Compound	Symmetry	Case	Functional	Remark	Result
dmpd adsorbed on Ru(10-15) precovered with 13.3 O per nm²	-	1.35 nm² cell, dmpd: 2,4-dimethylpentadienyl	rev-vdW-DF2	the layer rearranges into a higher form than its reference, and a lower one may exist; the search may have missed a lower arrangement of the layer	shortest C–Ru bond length between adsorbate and surface 2.24 Å; longest C–C bond in the adsorbed species 1.50 Å
Ge-Ge bond-breaking attack of OH⁻(aq) on the GeH2(GeH3)-GeH3 cluster model of germanium	-	no extra explicit H2O, [etchant] = 1 M, associative mechanism	DLPNO-CCSD(T)/CBS//B3LYP-D4 plus ωB97M-V/SMD solvation	this method missed its lab check; the change with temperature is unreliable; with so few waters the barrier may be far off; ωB97M-V's barriers for Ge and SiGe are far above those from measured etch rates	lg(k/s⁻¹) per bond from Eyring theory at 80 °C and c(etchant) = 1 mol/L 0.1
elemental silicon (Si)	-	complex of a Si self-interstitial and a B substitutional, μ_tot(q = +1) = 0 μB, μ_tot(q = 0) = 1 μB	HISS + one-dimensional multiphonon theory with HSE06 coupling	one charge is never the lowest (negative U); the carrier changes its orbital on the way; such values missed their lab check badly, and real capture can be far faster	hole-capture cross section of the 0 charge state at 300 K, direct multiphonon process 3.7e-18 cm²
crystalline germanium (Fd-3m) with 3.4×10²⁰ cm⁻³ of beryllium impurities occupying 0.781% of the lattice sites	-	non-SOC calculation, ordered array of neutral impurities, host at its undoped r2SCAN lattice constants, conduction band edge defined at L	LAK on r2SCAN geometries	not checked against measurements	E(lowest split CBM level, doped) − E_CBM(undoped) 0.035 eV; spectral weight carried by the lowest level arising from the conduction-band-edge splitting 88 %; shift of the second-lowest split CBM level upon doping 0.115 eV; spectral weight of the second-lowest CBM-derived level 10 %
a-InGaZnO4	-	Ga atom (bonded to 4 O; 2.90 Å from the defect) at an O vacancy with one H 2.7 Å away (charge -1; as H on metal; the missing O was bonded to 1 In and 2 Zn; the metals nearest to the vacant site are Zn at 1.2 Å, Zn at 1.8 Å, In at 2.3 Å, Ga at 2.9 Å and Ga at 2.9 Å)	r2SCAN	not checked against measurements; a learned potential made the glass; metals trap two of the electrons, and in HSE06 such forms are almost never as stable as charge +1; without the cell's charged background, about 0.2 eV higher per unit of positive charge; with the core hole its sign may differ	Ga 1s XPS binding energy shift (initial-state approximation) referenced to the mean of all Ga sites in the defect-free film 0.10 eV; initial-state ΔBE(Ga 1s) vs. the same atom without the defect -0.03 eV
elementary step Ir(acac)(CO)2* → Ir(acac)(CO)* + CO* on the iridium (211) surface predosed with 4.4 Al per nm²	-	1.82 nm² cell, acac: acetylacetonate	harmonic transition-state theory on RPBE//rev-vdW-DF2	only an estimate, as no saddle converged; may be too fast, as any rise to the separated fragments isn't counted	log10 of the reactive sticking coefficient at 300 °C -2.5
hydroxyl-terminated monoclinic HfO2(-111) with 2.3 terminal and 2.3 bridged OH per nm²	-	band of the O-H stretch of hydrogen-bonded OH bonded to two Hf (one mode per cell) at the reacting site before the step O-H* + AlEt3 → O-AlEt2* + C2H6, lateral cell size 1.3 nm²	r2SCAN+rVV10	-	mean bond distance of the stretching bonds 0.997 Å; bond-projected interatomic force constant in Cartesian coordinates 34.0 eV/Å²; H···O hydrogen-bond length 1.73 Å
diffusion of the pair of substitutional S and a vacancy on Ni sites along the Σ5 (210)[001] symmetric tilt grain boundary in CsCl-type NiAl	-	-	RPBE	not checked against measurements; a lower path may exist	migration energy barrier in the [1-20] direction 2.20 eV
initially clean Mo(100) surface with S at a coverage of 7.6 × 10¹⁴ cm⁻²	-	recoil ejection of Mo from the surface, Mo launched straight out along the surface normal, 9×Mo-Mo + 4×Mo-S bonds, 1.25 Å under the highest atom, A = 0.79 nm², T = 0 K	r2SCAN	-	⟨d(Mo-Mo)⟩ to the surface before the kick 2.98 Å; mean Mo-S bond length between it and the substrate before the kick 2.54 Å; net Bader charge of the kicked molybdenum atom prior to recoil 0.62 e; pre-recoil average Bader net charge of the molybdenum atoms bonded to it 0.26 e; pre-recoil average Bader net charge of the sulfur atoms bonded to it -0.80 e
Si at the coincidence interface of Ru(0001) with Ti(0001)	-	one solute atom per 1.01 nm², matched at 16:13 surface cells, rotated by 13.9°, Ti strained by 2.2% and 2.2%	r2SCAN	not checked against measurements; an idealized interface, with no sites tried inside the Ti; a lower structure may exist	minimum segregation energy over all sites, relative to a substitutional site in bulk Ru (negative if bound) -0.66 eV
amorphous In-Ga oxide (In:Ga = 1:1)	-	O atom (bonded to 1 In and 2 Ga at 1.83 to 2.02 Å), defect-free, quenched sample 7	r2SCAN	such values missed their lab check; a learned potential made the glass	C_Q(¹⁷O) 5.18 MHz; asymmetry ηQ of the quadrupole coupling tensor 0.29
gaseous C2H5I	-	name: iodoethane	binary-encounter-Bethe (BEB) theory on Hartree-Fock orbitals with an ωB97M-V threshold	this method missed its lab check	peak electron-impact total ionization cross section (TICS) 11.1 Å²
fourth transition state in the aqueous cleavage of the Mo-O bond of MoO2(OH)-OMoO2OH (a cluster model of MoO3) by H2O2 (keeping its O-O bond)	-	3 further explicit waters, etchant at 1 mol/L, a path on which the metal first binds the new group; at this point: Mo-O breaks	ωB97M-V/SMD//B3LYP-D4	-	central Mo atomic charge (IAO) 1.92 e; q_IAO(leaving O) -0.78 e
regular Si-O bond near the a-Al2O3/a-SiO2 interface	-	0.4 Å into the amorphous Al2O3 from interface 1, total charge 0, reaction: Si-O + H2O → Si-OH + H-O	HSE06 + transition-state theory with a kT/h prefactor	one path at one site in one model; the molecule starts bonded to another atom; not checked against measurements	common logarithm of the forward rate coefficient in s⁻¹, with zero-point correction, at 125 °C -19.7; common logarithm of the forward rate coefficient in s⁻¹, with zero-point correction, at 400 °C -6.2
antiparallel bilayer of GaSe-type AlSe on GaSe midway between AbbA BaaB and AbbA CbbC stacking	-	registry given bottom first, anions in caps, strained to a shared lattice constant a	r2SCAN+rVV10	not checked against measurements	relative energy with respect to AbbA BaaB stacking 13.65 meV per unit cell; vertical separation between the closest atomic planes of neighboring layers 3.459 Å; electrostatic potential jump from the vacuum below to the vacuum above 30.6 mV
amorphous multicomponent oxide with In, Ga and Zn cations in a mole ratio of 3:1:1	-	In atom (bonded to 6 O; 3.74 Å from the defect) at an O vacancy (charge +2; the missing O was bonded to 2 In and 1 Ga; nearest metals Ga at 2.1 Å, In at 2.2 Å, In at 2.3 Å, In at 3.1 Å and Zn at 3.4 Å)	HSE06 on r2SCAN geometries	such values missed their lab check, which had only other elements; a learned potential made the glass	¹¹⁵In NQCC (C_Q) 178 MHz
clean GaN(10-10) slab	-	surface N atom (bonded to 3 Ga, and to C of the adsorbate; 0.1 Å below the adsorbate-free surface's top heavy atom) beside intact adsorbed CoCp(CO)2, coverage 1.01 × 10¹⁴ cm⁻²	HSE06 ΔSCF on r2SCAN+rVV10 geometries	its lab check passed, but had no case like this	EB(N 1s) (adsorbate-free surface E_vac = 0, calibrated to one experimental line) 402.67 eV; N 1s relative binding energy (substrate line set to zero) 0.88 eV
aluminium nitride (AlN)	-	complex of Mg substituting for Al and Mg substituting for Al, lowest-energy configuration for each charge state	r2SCAN	not checked against measurements	relaxation volume of the defect with charge 0 9.6 Å³; formation energy sensitivity to equibiaxial tensile strain in the (001) plane for the defect with charge 0, ∂E_form/∂ε -313 meV/%; dE_f/dε for uniaxial stress ∥ [100] (ε > 0 in tension, q = 0, min. over orientations) -130 meV/%; dE_f/dε for uniaxial stress ∥ [100] (ε > 0 in tension, q = 0, max. over orientations) -102 meV/%
AlH(CH3) adsorbed on Al-terminated θ-CuAl2(001) precovered with 3.8 (Cp) per nm²	-	1.83 nm² cell	optB88-vdW//rev-vdW-DF2	the same calculation in rev-vdW-DF2 missed its lab check on clean surfaces; the surface itself rearranges; an adsorbed state may be short-lived; the search may have missed a lower arrangement of the layer; the clean surface's cell may differ in width	shift in adsorption energy vs. the clean surface (positive if weaker) 1.28 eV
amorphous SiO2 with a free OH coverage of 1.4 per nm²	-	ligand transfer O* + BBr3 → O-BBr2* + Br*, which hands Br to a top Si atom (originally bonded to 4 O), lateral cell area of 1.45 nm²	transition-state theory on ωB97M-V//r2SCAN+rVV10	not checked against measurements; one patch of a glass that a learned potential made; the site is in a strained three-membered ring; the surface is metastable, as it has a lower form	log10 r (r in s⁻¹ per free site) from the gas phase at 1 Torr, 150 °C 3.4; log10 r (r in s⁻¹ per free site) from the gas phase at 1 Torr, 250 °C 3.0; log10 r (r in s⁻¹ per free site) from the gas phase at 1 Torr, 350 °C 2.7; log10 of the kinetic constant in s⁻¹ for the adsorbed molecule passing over the barrier at 150 °C 8.3; log10 of the kinetic constant in s⁻¹ for the adsorbed molecule passing over the barrier at 250 °C 9.1; log10 of the kinetic constant in s⁻¹ for the adsorbed molecule passing over the barrier at 350 °C 9.6
4H-SiC	P63mc	N on C's site next to Ti on Si's site, 4H polytype, charge 0, spin 1/2, on the hexagonal site of C and the quasi-cubic site of Si, about Cs symmetry, nucleus: N with 3 Si at 1.83 Å and 1 Ti at 2.11 Å, part of the defect, 2.11 Å from the atom with the most spin	HSE06	-	¹⁴N isotropic hyperfine coupling constant -2.08 MHz; ¹⁴N dipolar HFCC A_dip (A∥ = A_iso + 2A_dip) 0.79 MHz; ¹⁴N NQCC -1.94 MHz; asymmetry of the EFG tensor 0.02; site spin magnetisation (Voronoi-cell integration) 0.028 electrons; s-orbital spin population in the atom's PAW sphere -0.001 electrons
an adlayer of atomic Ni on Al-terminated Ni2Al3(10-11)	-	1.21 nm² cell	RPBE//rev-vdW-DF2	not checked against measurements	average formation energy per adsorbate at a coverage of 0.8 nm⁻², relative to bulk Ni -0.20 eV; average formation energy per adsorbate at a coverage of 4.1 nm⁻², relative to bulk Ni -0.33 eV; average formation energy per adsorbate at a coverage of 6.6 nm⁻², relative to bulk Ni -0.29 eV; average formation energy per adsorbate at a coverage of 8.3 nm⁻², relative to bulk Ni -0.28 eV; average formation energy per adsorbate at a coverage of 10.8 nm⁻², relative to bulk Ni -0.28 eV; average formation energy per adsorbate at a coverage of 12.4 nm⁻², relative to bulk Ni -0.27 eV
interstitial hydrogen near the interfaces of SiO2 with the two polar faces of GaN	-	4.8 Å inside GaN from interface 2, where its N face (000-1) meets SiO2, charge +1 geometry bonded to 1 N, charge -1 geometry bonded to 3 Ga	TASK	one site in one model; a metastable level in HSE06; the same calculation in HSE06 missed its lab check	thermodynamic charge-state transition energy (0/-1) from the valence band top of GaN 1.40 eV
cubic yttrium sesquioxide	-	complex of H in an interstitial position and Al substituting for Y, charge 0, spin 1/2, on the Y site with 6 O at a mean 2.28 Å, about C1 symmetry, nucleus: O with 1 H at 1.90 Å and 3 Y at 2.19 to 2.21 Å, 1.9 Å from the atom with the most spin	HSE06	this charge is never the stable one	site-projected net spin of p character (PAW sphere) 0.225 electrons